First-principles data

[DFT-LDA] tetragonal FeCo2Pd (space group P4/mmm): net magnetization = 1.50 μB per atom
[GGA-PBE] rhombohedral VMn2AlO6 (space group R3) (remark: not the ground state): net magnetization = 1.00 μB per atom
[rev-vdW-DF2] triclinic H12CuPbN2O6 (space group P-1): net magnetization = 0.05 μB per atom
[vdW-DF] rhombohedral FeMnSSe (space group R3m): net magnetization = 1.25 μB per atom
[revPBE] monoclinic WCr3O8 (space group Pm), biaxial ε∥ = -1.5%, (001) plane: net magnetization = 0.62 μB per atom
[r2SCAN meta-GGA] cubic FeSi (space group P2_13), in the RuSi lattice: net magnetization = 0.85 μB per atom; vs observed: unstrained FeSi (phase not stated): saturation moment per atom = 0.1 μB (5 K, disordered alloy, per Fe atom, magnetisation measurements)
[WC] L12 Fe3Al (space group Pm-3m), ↑↓↑↓ spin stacking of (111) planes: net magnetization = 0.00 μB per atom; vs observed: Fe3Al (Fm-3m): saturation moment per atom = 1.3 μB
[PBE+U] SrMnSi3O9 (space group P-6c2): net magnetization = 0.00 μB per atom